- hydroxylated monoclinic HfO2(-111), with 2.3 terminal OH and 2.3 bridging OH per nm², surface O atom (bonded to 3 Hf, and to Hf of the adsorbate; 1.3 Å below the adsorbate-free surface's top heavy atom) beside the adsorbed product of the step O-H* + Hf(OMe)4 → O-Hf(OMe)3* + MeOH, coverage 0.76 per nm²: HSE06 ΔSCF on r2SCAN+rVV10 geometries (remark: its lab check passed, but had no case like this; the product may have lower forms) O 1s BE (vs. E_vac of the adsorbate-free surface, one-point calibration to experiment) 535.33 eV, XPS chemical shift of O 1s from the substrate component 0.14 eV
- GaN(0001), with OH on three in four of the top Ga atoms and H2O on the rest, surface O atom (bonded to H and Ga; accepting an H bond from O; level with the surface's top heavy atom; one of 9 alike): HSE06 ΔSCF on r2SCAN+rVV10 geometries (remark: its lab check passed, but had no case like this; the slab has an unscreened polarization field; the surface is metastable, as it has a lower form) O 1s photoelectron peak position on a vacuum-referenced binding-energy scale calibrated with one experimental line 536.26 eV
- TiN(001)/m-HfO2(010)/TiN(001) stack, O atom (bonded to 3 Hf at 2.04 to 2.13 Å; 2.6 Å from the defect's centre; 4.3 Å into the monoclinic HfO2(010) from the electrode's outer plane) at F on O's site (2.1 Å into the monoclinic HfO2(010) from the electrode's outer plane) in a stack: r2SCAN ΔSCF (remark: atoms' shifts narrowly missed their lab check; one small model of the interface; the stack has a lower, rebuilt form; includes a wider rearrangement of the stack; atoms move off their sites; the oxide's binding energies are probably too high) Fermi-level-referenced O 1s binding energy (calibrated with one measured line) 531.53 eV
- hydroxylated α-Al2O3(0001) (15.3 bridging OH/nm²), surface O atom (bonded to 2 Al, and to Hf of the adsorbate; accepting an H bond from O; level with the adsorbate-free surface's top heavy atom) beside the adsorbed product of the step O-Hf(NEtMe)3* + H2O → O-Hf(NEtMe)2(OH)* + HNEtMe (earlier: Hf(NEtMe)4 binds at O-H and loses NEtMe as HNEtMe), surface coverage 0.73 nm⁻²: r2SCAN ΔSCF on r2SCAN+rVV10 geometries (remark: its lab check passed, but had no case like this; the product may have lower forms) O 1s BE (vs. E_vac of the adsorbate-free surface, one-point calibration to experiment) 533.53 eV, XPS chemical shift of O 1s from the substrate component -0.71 eV, initial-state part of BE(O 1s) − BE(substrate O 1s) -0.58 eV, final-state (screening) contribution to the O 1s binding energy shift from the substrate line -0.13 eV
- monoclinic HfO2(001) between TaN(001) electrodes, O atom (bonded to 4 Hf at 2.16 to 2.30 Å; 4.6 Å into the monoclinic HfO2(001) from the electrode's outer plane) in a stack: PBEsol ΔSCF on r2SCAN geometries (remark: atoms' shifts narrowly missed their lab check; one small model of the interface; the stack has a lower, rebuilt form; the oxide's binding energies are probably too high) Fermi-level-referenced O 1s binding energy (calibrated with one measured line) 531.62 eV
- a-InGaZnO4 with OH coverage of 6.9 nm⁻², O atom (in C10H14InO4; bonded to C and In; accepting an H bond from O; one of 4 alike) of the adsorbed product of the step O-H* + In(acac)3 → O-In(acac)2* + Hacac, surface coverage 0.86 nm⁻²: PBEsol ΔSCF on r2SCAN+rVV10 geometries (remark: its lab check passed, but had no case like this; one small patch, and a learned potential made the glass; the surface is metastable, as it has a lower form; the product may have lower forms) O 1s BE (vs. E_vac of the adsorbate-free surface, one-point calibration to experiment) 536.45 eV, XPS chemical shift of O 1s from the substrate component 1.81 eV
- amorphous SiO2 with 4.1 OH per nm², surface O atom (bonded to Si, and to Si of the adsorbate; 0.2 Å below the adsorbate-free surface's top heavy atom) beside reacted SiF2 (inserted into a surface Si-O bond), coverage 0.69 per nm²: r2SCAN ΔSCF on r2SCAN+rVV10 geometries (remark: its lab check passed, but had no case like this; one small patch, and a learned potential made the glass; the surface is metastable, as it has a lower form; other products may be lower) O 1s BE (vs. E_vac of the adsorbate-free surface, one-point calibration to experiment) 538.12 eV, XPS chemical shift of O 1s from the substrate component -0.09 eV, initial-state part of BE(O 1s) − BE(substrate O 1s) -0.21 eV, final-state (screening) contribution to the O 1s binding energy shift from the substrate line 0.12 eV
- bare CoSi2(111), ending in a Si-Co-Si trilayer, O atom (in OH; bonded to H, and to Si and Co of the surface) of reacted CF3COOH (split into OH (on Co and Si) and C2F3O (on Co and Si)), coverage 0.91 per nm²: r2SCAN ΔSCF on r2SCAN+rVV10 geometries (remark: its lab check passed, but had no case like this; other products may be lower) O 1s XPS peak position on a Fermi-referenced binding-energy scale calibrated with one measured line 531.98 eV
- pair of (001) TiN electrodes separated by amorphous HfO2 and amorphous SiO2 (stack enriched in O by 1.7 atoms/nm²), O atom (bonded to 1 Si at 1.62 Å and 1 Ti at 1.84 Å with an angle of 133°; 2.0 Å into the amorphous SiO2 from the electrode's outer plane) in a stack: PBEsol ΔSCF on r2SCAN geometries (remark: atoms' shifts narrowly missed their lab check; one small model of the interface; the oxide's binding energies are probably too high) Fermi-level-referenced O 1s binding energy (calibrated with one measured line) 530.35 eV
- gaseous isopropoxodimethylgallium (GaMe2(OiPr)), O atom (bonded to C and Ga), gas phase, single molecule: r2SCAN ΔSCF on r2SCAN+rVV10 geometries (remark: its lab check passed, but lacked some of these elements) O 1s photoelectron peak position on a vacuum-referenced binding-energy scale calibrated with one experimental line 536.43 eV, O 1s core-level shift with respect to O bound to 2 H atoms in gaseous H2O -3.47 eV, O 1s initial-state shift vs. O bound to 2 H in H2O(g) -1.00 eV, O 1s final-state shift (screening part only) vs. O bonded to 2 H in H2O(g) -2.47 eV
- amorphous Al2O3 on an amorphous InGaZn4O7 substrate, mean line of the regular O atoms inside the amorphous Al2O3 in a stack: r2SCAN ΔSCF on HSE06 geometries (remark: one small model of the interface; includes this model's interface dipole) O 1s core-electron binding energy (CEBE) relative to Ev of amorphous InGaZn4O7, after one-point calibration to experiment 529.31 eV
- (0001) face of wurtzite-structure ZnO after hydroxylation, carrying 5.6 OH bridges per nm², surface O atom (bonded to H and Zn, and to Al of the adsorbate; 0.7 Å above the adsorbate-free surface's top heavy atom) beside the adsorbed product of the step O-H* + AlCl3 → O-AlCl2* + HCl, surface coverage 0.92 nm⁻²: r2SCAN ΔSCF on r2SCAN+rVV10 geometries (remark: its lab check passed, but had no case like this; the slab has an unscreened polarization field; the slab's own field lowers the top's lines by roughly 0.2 eV against the substrate's; the product may have lower forms) O 1s BE (vs. E_vac of the adsorbate-free surface, one-point calibration to experiment) 535.76 eV, XPS chemical shift of O 1s from the substrate component 2.48 eV, initial-state part of BE(O 1s) − BE(substrate O 1s) 0.84 eV
- bare Mo(110) slab, O atom (in ClMoO2; bonded to Mo, and to 3 Mo of the surface; one of 2 alike) of reacted MoO2Cl2 (split into ClMo (on Mo), 2 × O (on Mo) and Cl (on Mo)), surface coverage 0.89 nm⁻²: RPBE ΔSCF on r2SCAN+rVV10 geometries (remark: its lab check passed, but had no case like this; other products may be lower) O 1s XPS peak position on a Fermi-referenced binding-energy scale calibrated with one measured line 530.59 eV
- bare (001) surface of C54-TiSi2, O atom (in O4Ru; bonded to Ru, and to Si and Ti of the surface; one of 4 alike) of reacted RuO4 (split into O3Ru (on Si and Ti) and O (on Si and Ti)), surface coverage 0.64 nm⁻²: PBEsol ΔSCF on r2SCAN+rVV10 geometries (remark: its lab check passed, but had no case like this; the thin slab distorts; the surface is metastable, as it has a lower form; other products may be lower) O 1s XPS peak position on a Fermi-referenced binding-energy scale calibrated with one measured line 530.70 eV
- bare Rh(111) slab, O atom (in O3Ru; bonded to Ru, and to Rh of the surface; one of 2 alike) of reacted RuO4 (split into O3Ru (on Rh) and O (on Rh)), surface coverage 1.01 nm⁻²: PBEsol ΔSCF on r2SCAN+rVV10 geometries (remark: its lab check passed, but had no case like this; other products may be lower) O 1s XPS peak position on a Fermi-referenced binding-energy scale calibrated with one measured line 529.93 eV
- H-terminated Si(110) (one H per top-layer Si atom), O atom (in C2H5O2; bonded to H and C) of reacted acetic acid (turned into C2H5O2 (with H from the slab, on Si)), surface coverage 0.80 nm⁻²: PBEsol ΔSCF on r2SCAN+rVV10 geometries (remark: other products may be lower) O 1s BE (vs. E_vac of the adsorbate-free surface, one-point calibration to experiment) 537.59 eV
- bare Cu(111) slab, O atom (bonded to H and O, and to Cu of the surface) of intact adsorbed H2O2, surface coverage 1.14 nm⁻²: r2SCAN ΔSCF on r2SCAN+rVV10 geometries (remark: at best metastable, as a reacted form is lower) O 1s XPS peak position on a Fermi-referenced binding-energy scale calibrated with one measured line 533.07 eV
- hydroxylated rutile SnO2(110), with 4.7 terminal OH and 4.7 bridging OH per nm²: HSE06 ΔSCF on r2SCAN+rVV10 geometries (remark: its lab check passed, but had no case like this) O 1s binding energy (interior line, about 7 Å deep, referenced to the vacuum level, calibrated to one measured line) 536.03 eV
- β-Si3N4(0001) with 6.0 NH2 and 6.0 NH per nm², O atom (bonded to N and Si of the surface) of reacted atomic O (turned into H2NO (with NH2 from the slab, on Si)), coverage 0.67 per nm²: r2SCAN ΔSCF on r2SCAN+rVV10 geometries (remark: its lab check passed, but had no case like this; other products may be lower) O 1s BE (vs. E_vac of the adsorbate-free surface, one-point calibration to experiment) 536.39 eV
- Al2O3/In-terminated InAs(001), mean line of the regular O atoms inside the amorphous Al2O3 in a stack: r2SCAN ΔSCF on HSE06 geometries (remark: one small model of the interface) E_VBM(InAs) − ECL(O 1s), calibrated to one measured line 530.74 eV
- bare anatase-phase TiO2 (001) substrate, surface O atom (bonded to 3 Ti; 2.5 Å below the surface's top heavy atom; one of 9 alike): HSE06 ΔSCF on r2SCAN+rVV10 geometries (remark: the real surface's full reconstruction is left out) O 1s photoelectron peak position on a vacuum-referenced binding-energy scale calibrated with one experimental line 535.40 eV
- o-HfO2(100)/a-Al2O3 heterostructure, mean line of the regular O atoms inside the orthorhombic HfO2 in a stack: HSE06 ΔSCF (remark: one small model of the interface) core-level O 1s binding energy (from the valence band maximum of orthorhombic HfO2, calibrated to one measured line) 527.32 eV
- AlN(10-10) with coadsorbed OH and H, one on each first-layer Al and N atom, respectively, surface O atom (bonded to 2 H and Al; donating an H bond to Cl, donating an H bond to O; 0.1 Å above the adsorbate-free surface's top heavy atom) beside reacted HCl (split into Cl (with no bond to the surface) and H (on O)), surface coverage 1.08 nm⁻²: PBEsol ΔSCF on r2SCAN+rVV10 geometries (remark: its lab check passed, but had no case like this; the surface is metastable, as it has a lower form; other products may be lower) O 1s BE (vs. E_vac of the adsorbate-free surface, one-point calibration to experiment) 538.24 eV